Computed values

[r2SCAN+rVV10] slab of Pca2_1 Hf0.5Zr0.5O2(001) in contact on both sides with the Si face of short-circuited CoSi2(001) electrodes, 8 cation planes thick, ordered alloy, fluorite-type CoSi2 strained to fit the film, abrupt single-domain model, polarization counted from cubic fluorite, with 1 O added for each outermost cation at its top interface, polarized toward the top interface (remark: not checked against measurements; the electrode is strained by up to 5.1%; an electrode reconstructed; includes any change in the interface's reconstruction): energy change from the stoichiometric interface (relative to O2 at 0 K, uncorrected) = -4.56 eV per O added
[HSE06 on r2SCAN geometries] GaN in P6_3mc, hexagonal, Li substituting for Ga at an a-type threading edge dislocation (TED), Burgers vector 1/3⟨11-20⟩, line along [0001], glide plane (1-100), core structure: 5/7 ring, one defect per 10.4 Å of line (remark: not checked against measurements): most stable charge state (at the core, Fermi level 51% of the way up the gap) = 0.00 e, most stable charge state (in the bulk, Fermi level 51% of the way up the gap) = -2 e, transition level above the bulk valence band (0/-2, at the core) = 2.64 eV, transition level above the bulk valence band (+1/0, in the bulk) = 0.03 eV, transition level above the bulk valence band (0/-1, in the bulk) = 0.41 eV, transition level above the bulk valence band (-1/-2, in the bulk) = 1.19 eV
[B3LYP-D4/C-PCM] the intermediate in the aqueous cleavage of the Si-As bond of SiH2(OH)-AsH2 (a cluster model of arsenic-doped silicon) by HF2⁻ with NH4⁺, 3 further explicit waters, etchant at 1 mol/L, its parts already together, associative path; at this point: adduct: Si-As distance (bond to the leaving group) = 2.513 Å, Si-F distance (new bond) = 1.818 Å, angle between the new bond and the bond to the leaving group = 174 degrees
[GGA-PBEsol] P42/nmc polymorph of HfO2 with an overall cation-site La occupancy of 6.25%, a compensating O-site vacancy fraction of 1.56% and the dopants ordered to fill contiguous cation planes one at a time, perpendicular to the polar polymorph's c axis, relaxed lattice, Hf30La2O63 simulation cell (remark: the same calculation in r2SCAN+rVV10 missed its lab check; the tetragonal cell is distorted, and is tetragonal only on average; linear only in small fields): mean static permittivity (at fixed strain) = 35.6, lowest principal static permittivity (at fixed strain) = 25.9, middle principal static permittivity (at fixed strain) = 30.0, highest principal static permittivity (at fixed strain) = 51.0